r2SCAN run on MgAuGa(11-20) surface (P-62m), top layer 2 Ga, then 3 Au finished: work function = 4.26 eV
HSE06 run on CaZnF₄ (I4₁/a), point defect Va_F finished: (+/−) defect level above the top of the valence band = 5.97 eV, (+/−) defect level below the bottom of the conduction band = 1.78 eV
r2SCAN with HSE06 band edges run on Y₄Hf₃O₁₂ (P-1), point defect Dy_Y, 2i, frac. coords. 0.19 0.39 0.68, growth conditions minimizing the defect's E_form (remark: further charges may be stable) finished: defect formation energy at mid-gap = 0.12 eV
r2SCAN run on Y₂Pt(100) surface (Pnma), top layer a half-occupied layer of Y, then Y finished: work function = 2.75 eV